DFT results

* polar orthorhombic (Pca21) ZrO2 with Sc on 6.25% of the cation sites and compensating vacancies on 1.56% of the O sites, one Zr30Sc2O63 quasi-random supercell as a single-domain (001) film, equibiaxial strain of -2%, Voigt axes set with 1 on the long axis and 3 on the polarization vector counted from the fluorite structure: DFT (LDA) (remark: not checked against measurements) piezoelectric coefficient e31 -0.13 C m⁻², piezoelectric coefficient e32 -1.80 C m⁻², piezoelectric coefficient e15 0.06 C m⁻², piezoelectric coefficient e24 0.96 C m⁻²
* low-density amorphous structure of InGaZnO4 at 5.53 grams per cubic centimetre, Ga atom (bonded to 4 O at 1.82 to 1.86 Å), defect-free quenched configuration #3: r²SCAN with semicore states (remark: such values missed their lab check; a learned potential made the glass) NQCC C_Q for Ga-71 24.1 MHz
* O diffusion along the coincidence interface of Cu(111) with Ta-terminated WC-type TaN(0001), matched at 4:3 surface cells, rotated by 30°, TaN strained by -0.6% and -0.6%: DFT (r2SCAN) (remark: this method missed its lab check; an idealized interface) solute segregation energy from the preferred site in bulk copper (negative for binding) -2.80 eV
* fluorinated wurtzite ZnO(10-10), with 11.9 F per nm², reaction Zn* + 2 F* + 2 H2(g) → Zn vacancy + ZnH2(g) + 2 HF(g) at a top Zn atom (originally bonded to 4 F and 1 O), 1.34 nm² cell: r²SCAN+rVV10 (remark: this method missed its lab check on which materials etch; the surface is metastable, as it has a lower form) overall reaction energy per atom removed 3.81 eV
* interstitial-site O at the 77° asymmetric boundary joining (9 -5 -4 -3) and (-3 8 -5 -7) grain surfaces in Ru (hcp), MLFF-screened site, rank 1 out of 116 counting from the most stable, areal solute concentration 1.09 atoms/nm²: DFT (r2SCAN) (remark: not checked against measurements) ΔE_seg (reference: solute at its most stable site in bulk Ru, negative = favourable) -2.23 eV
* the reaction COH* → OH* + C* on Al-terminated RuAl(100): rev-vdW-DF2 C-O bond length in the transition state (breaking bond) 1.83 Å, magnitude of the imaginary vibrational wavenumber at the saddle point, slab kept rigid 184 1/cm, Bader charge on the adsorbate in the transition state (net) -2.09 e, zero-point energy correction to the forward activation energy -0.03 eV
* amorphous In-Ga-Zn oxide (In:Ga:Zn = 1:3:2), Zn atom (bonded to 5 O; to 6 O without the defect; 2.10 Å from the defect) at an O vacancy holding two H (charge +2; as one H on metal and a hydroxyl; the missing O was bonded to 1 Ga and 3 Zn; nearest metals Ga at 1.7 Å, Zn at 2.1 Å, Zn at 2.2 Å, Zn at 2.7 Å and Ga at 3.0 Å): DFT (r2SCAN) (remark: such values missed their lab check; a learned potential made the glass; includes a lasting rearrangement of the glass) ⁶⁷Zn quadrupole coupling constant (C_Q) 18.0 MHz, EFG asymmetry parameter η 0.71
* CF2 on unpassivated C54-TiSi2(001), intact molecule, surface coverage 0.64 nm^-2: r²SCAN+rVV10 (remark: a lower site may have been missed; the thin slab distorts; the surface is metastable, as it has a lower form; at best metastable, as a reacted form is lower in r2SCAN+rVV10) deformation energy of the substrate 0.45 eV, deformation energy of the adsorbate 0.79 eV, E_int between the deformed adsorbate and surface -4.05 eV, ΔEc,nl on adsorption (nonlocal dispersion term) -0.20 eV, ΔZPE of adsorption 0.04 eV, maximum adsorbate vibrational wavenumber (harmonic approximation) 765 1/cm
* amorphous Ga-Zn-O with Ga:Zn = 5:1, Zn atom (neighbours O at 1.97, 1.97, 2.01 and 2.13 Å; H at 1.83 Å; nearest metal Ga at 2.85 Å; 1.83 Å from the defect) at interstitial H (charge 0; as H on metal; nearest metals Zn at 1.8 Å, Zn at 2.3 Å, Ga at 2.5 Å, Ga at 2.9 Å and Ga at 3.1 Å): HSE06 on r²SCAN geometries (remark: a learned potential made the glass; this form is never the stable one in HSE06) Ns↑ − Ns↓ in the atom's PAW sphere -0.006 electrons, α minus β p-electron population in the atom's PAW sphere 0.007 electrons, spin-up minus spin-down d occupation in the atom's PAW sphere 0.043 electrons
* reaction H2O2 + GeH2(OH)(GeH3) → H2O + GeH2(OOH)(GeH3) in aqueous solution, pure water as a continuum only, non-dissociated solutes at 1 mol/L: DLPNO-CCSD(T)/CBS//B3LYP-D4 plus ωB97M-V/SMD solvation (remark: checked against only a few measurements) Gibbs free energy of reaction at 25 °C 4.1 kJ mol⁻¹
* free-standing ZrO2 slab (parent phase: polar orthorhombic Pca21, orientation: (101), cation layers: 8), biaxially strained by +1.5%, bare surfaces, polar axis [001]: r²SCAN+rVV10 (remark: this method missed its lab check; it may have no barrier to the lower form; only metastable) percentage change from bulk in the separation of cation layers 1 and 2 (labelled from the positively polarised face) -27.4 %, percentage change from bulk in the separation of cation layers 2 and 3 (labelled from the positively polarised face) 20.4 %, percentage change from bulk in the separation of cation layers 3 and 4 (labelled from the positively polarised face) -12.0 %, percentage change from bulk in the separation of cation layers 4 and 5 (labelled from the positively polarised face) 3.7 %, percentage change from bulk in the separation of cation layers 5 and 6 (labelled from the positively polarised face) -1.5 %, percentage change from bulk in the separation of cation layers 6 and 7 (labelled from the positively polarised face) 11.7 %
* Cu2Cd Laves phase in P63/mmc: DFT-PBEsol (remark: not checked against measurements) electron-phonon coupling constant λ 0.274, electron–phonon transport coupling parameter λtr for current along a 0.273, transport EPC constant λtr (c axis) 0.281, logarithmically averaged phonon energy ħω_log 12.0 meV